Calculated properties

## SbBr3 (space group P63, #173)
AM05 results
calculated band gap: 2.89 eV